First-principles data

NaAlSeS [Cc] | HSE06 | computed direct band gap 4.15 eV | computed band gap with SOC 4.11 eV